Computed values

Task: estimate the rev-vdW-DF2 result for the band of the skeletal bend at N bonded to two C and two Mo (the higher in wavenumber of 2 such; one mode per cell) at the reacting site after the step NMe2* → MeN=CH2* + H* (earlier: NMe2 is adsorbed alone) on Mo(110) (clean) (1.1 nm² cell) (remark: such values missed their lab check in r2SCAN+rVV10; the product may have lower forms).
Answer: harmonic wavenumber 525 cm-1

Q: What does HSE06-D3(BJ) give for the band of the symmetric Si-C stretch of CH3 bonded to Si (mixed with the Si-C stretch of CH3 bonded to Mg and Si; one mode per cell) at the reacting site after the step SiMe3(NMe2) → SiMe3* + NMe2* on bare (100) facet of MgO (1.4 nm² cell) (remark: such values missed their lab check in r2SCAN+rVV10; the product may have lower forms)?
A: The harmonic wavenumber is 643 cm-1.

Task: estimate the PBEsol at r²SCAN's lattice result for a fluorine–boron defect pair (F_{i}–B_{C}) in 4H-SiC (4H polytype, charge +1, Cs symmetry, local vibrational mode: the highest of 2, mainly a stretch of F-B) (remark: may lie within the host's longitudinal optical band).
Answer: harmonic wavenumber 1001 cm-1

Task: estimate the r²SCAN+rVV10 result for the band of the symmetric Si-Cl stretch of Cl bonded to Si (one mode per cell) at the reacting site before the step O-H* + O-SiCl3* → (O)2SiCl2* + HCl (earlier: SiCl4 binds at O-H and loses Cl as HCl) on a-SiO2 surface at a coverage of 4.1 OH/nm² (1.5 nm² cell) (remark: such values missed their lab check in r2SCAN+rVV10; one small patch, and a learned potential made the glass; less sure, as it couples to atoms that were held).
Answer: harmonic wavenumber 458 cm-1 and harmonic wavenumber with D in place of H 457 cm-1

Q: What does GGA-PBEsol give for the band of the antisymmetric Mo-O stretch of O bonded to Ga and Mo (mixed with the Ga-O stretch of O bonded to Ga and Mo; one mode per cell) at the reacting site after the step MoO2Cl2 → MoO2Cl* + Cl* on bare (010) surface of β-Ga2O3 (1.4 nm² cell) (remark: such values missed their lab check in r2SCAN+rVV10; other bonds also changed, which the equation doesn't show; the product may have lower forms)?
A: The harmonic wavenumber is 818 cm-1.

Q: What does HSE06 at r²SCAN's lattice give for a boron–arsenic defect pair (B_{Ga}–As_{Ga}) in zinc-blende GaAs (space group F-43m, No. 216) (charge +2, Cs symmetry, local vibrational mode: the 2nd highest of 3)?
A: The harmonic wavenumber (64-site cell, one k-point) is 525 cm-1.

Q: What does rev-vdW-DF2 give for the band of the bend of OH bonded to two Zn (the higher in wavenumber of 2 such; one mode per cell) at the reacting site after the step O-H* + Si(OEt)4 → O-Si(OEt)3* + EtOH on amorphous InGaZnO4 with 6.9 OH per nm² (1.2 nm² cell) (remark: such values missed their lab check in r2SCAN+rVV10; one small patch, and a learned potential made the glass; the product may have lower forms)?
A: The harmonic wavenumber is 915 cm-1.

Task: estimate the rev-vdW-DF2 result for the band of the Al-N stretch of NH2 bonded to Al and Hf (2 modes per cell) at the reacting site after the step N-H* + N-Hf(NH2)3* → (N)2Hf(NH2)2* + NH3 (earlier: HfCl4 binds at N-H and loses Cl as HCl, then NH3 replaces the grafted group's Cl with NH2, releasing HCl (three times)) on AlN(10-10), with one NH2 on each top Al and one H on each top N (0.9 nm² cell) (remark: the product may have lower forms).
Answer: harmonic wavenumber (intensity-weighted mean) 612 cm-1

Task: estimate the GGA-PBEsol result for the band of the antisymmetric Ga-Cl stretch of Cl bonded to Ga (one mode per cell) at the reacting site after the step GaCl3(g) → GaCl2* + Cl* (at two bonded surface atoms (bare Si and bare Si)) on otherwise hydrogen-terminated Si(110) surface (1.3 nm² cell) (remark: the product may have lower forms).
Answer: harmonic wavenumber 399 cm-1

Q: What does PBEsol at r²SCAN's lattice give for a copper–silicon defect pair (Cu_{i}–Si_{Hf}) in monoclinic HfO2 (charge +2, C1 symmetry, local vibrational mode: the only one, mainly a stretch of O-Si) (remark: its lab check passed, but had no case like this; may lie within the host's longitudinal optical band)?
A: The harmonic wavenumber is 827 cm-1.

Q: What does rev-vdW-DF2 give for the band of the S-H stretch of weakly hydrogen-bonded SH2 bonded to Zn (the higher in wavenumber of 2 such; one mode per cell) at the reacting site before the step S-H* + MoO2Cl2 → S-MoO2Cl* + HCl on zinc-blende ZnS(110) slab bearing two intact H2S, one SH and one H for every three surface Zn atoms (1.2 nm² cell)?
A: The harmonic wavenumber is 2286 cm-1.

Task: estimate the GGA-PBEsol result for the band of the umbrella of CH3 bonded to C (one mode per cell) at the reacting site after the step N-H* + Ru(EtCp)(dmpd) → N-Ru(EtCp)* + Hdmpd (dmpd = 2,4-dimethylpentadienyl) on β-Si3N4(0001) with 6.0 NH2 and 6.0 NH per nm² (1.5 nm² cell) (remark: such values missed their lab check in r2SCAN+rVV10; the product may have lower forms).
Answer: harmonic wavenumber 1330 cm-1

Q: What does r²SCAN give for a phosphorus–calcium defect pair (P_{N}–Ca_{Ga}) in hexagonal GaN (charge 0, C3v symmetry, local vibrational mode: the highest of 2, 2-fold degenerate, in a phonon gap) (remark: its lab check passed, but had no case like this)?
A: The harmonic wavenumber is 463 cm-1.

Q: What does RPBE at r²SCAN's lattice give for a vacancy–phosphorus defect pair (V_{In}–P_{In}) in ZB InP (charge -1, Cs symmetry, local vibrational mode: the highest of 10 found about its light atoms, mainly a stretch of P-P) (remark: further local modes may be missing)?
A: The harmonic wavenumber (64-site cell, one k-point) is 410 cm-1.

Q: What does GGA-PBEsol give for the band of the antisymmetric Mo-F stretch of F bonded to Mo (3 modes per cell) at the reacting site before the step O-MoF5* + H2O → O-MoF4(OH)* + HF (earlier: MoF6 binds at O-H and loses F as HF) on hydroxylated α-Al2O3(0001), with 15.3 bridging OH per nm² (1.4 nm² cell) (remark: such values missed their lab check in r2SCAN+rVV10; less sure, as it couples to atoms that were held)?
A: The harmonic wavenumber (intensity-weighted mean) is 605 cm-1.

Q: What does HSE06 at r²SCAN's lattice give for a hydrogen–germanium defect pair (H_{i}–Ge_{C}) in diamond (C) (charge +1, C1 symmetry, local vibrational mode: the highest of 2, an asymmetric C-H-C stretch) (remark: rough, as the stretch pulls hard on its neighbours)?
A: The harmonic wavenumber (96-site cell, one k-point) is 2982 cm-1.

Task: estimate the GGA-PBEsol result for the band of the symmetric C-H stretch of CH3 bonded to Si (3 modes per cell) at the reacting site after the step O-H* + SiMe3(NMe2) → O-SiMe3* + HNMe2 on hydroxylated monoclinic ZrO2(001), with 7.5 bridging OH per nm² (1.1 nm² cell) (remark: such values missed their lab check in r2SCAN+rVV10; the product may have lower forms).
Answer: harmonic wavenumber (intensity-weighted mean) 2942 cm-1

Q: What does RPBE at r²SCAN's lattice give for a hafnium–aluminum defect pair (Hf_{Y}–Al_{Y}) in cubic Y2O3 (space group Ia-3, No. 206) (charge 0, C1 symmetry, local vibrational mode: the highest of 2 found about its light atoms, mainly a stretch of O-Al) (remark: its lab check passed, but had no case like this)?
A: The harmonic wavenumber is 668 cm-1.

Q: What does HSE06 at r²SCAN's lattice give for a vacancy–boron defect pair (V_{O}–B_{Si}) in zircon-type HfSiO4 (charge 0, Cs symmetry, local vibrational mode: the highest of 2) (remark: its lab check passed, but had no case like this)?
A: The harmonic wavenumber is 1244 cm-1.

Q: What does RPBE give for B on Ge's site next to P on Ge's site in diamond-cubic Ge (space group Fd-3m) (at the measured lattice, charge 0, C3v symmetry, local vibrational mode: the 2nd highest of 4, mainly a stretch of P-B)?
A: The harmonic wavenumber (64-site cell, one k-point) is 522 cm-1.

Task: estimate the HSE result for Re on Mo's site next to interstitial H in 2H-MoS2 (space group P63/mmc) (2H polytype, at the measured lattice, charge 0, Cs symmetry, local vibrational mode: the highest of 3, mainly a stretch of S-H).
Answer: harmonic wavenumber 2302 cm-1

Q: What does GGA-PBEsol give for the band of the Ru-O stretch of O bonded to C and three Ru (2 modes per cell) at the reacting site after the step MeOH → OMe* + H* (MeOH dissociates at a bond to H) on Ru(0001) covered by a quarter monolayer of hcp-hollow O in a (2×2) structure (1.0 nm² cell) (remark: such values missed their lab check in r2SCAN+rVV10; the product may have lower forms)?
A: The harmonic wavenumber (intensity-weighted mean) is 342 cm-1.

Q: What does PBEsol at r²SCAN's lattice give for an yttrium–nitrogen defect pair (Y_{Zr}–N_{O}) in ordered Hf0.5Zr0.5O2 (space group Pc, No. 7) (polar orthorhombic phase, Hf and Zr in alternate (001) planes, charge +3, at a 3-fold site of O, C1 symmetry, local vibrational mode: the 2nd highest of 2, mainly a stretch of O-N) (remark: its lab check passed, but had no case like this)?
A: The harmonic wavenumber is 984 cm-1.

Task: estimate the rev-vdW-DF2 result for the band of the antisymmetric C-H stretch of CH3 bonded to Al and Rh (2 modes per cell) at the reacting site after the step AlMe3 → AlMe2* + Me* on bare Rh(111) (1.0 nm² cell) (remark: such values missed their lab check in r2SCAN+rVV10; the product may have lower forms).
Answer: harmonic wavenumber (intensity-weighted mean) 2923 cm-1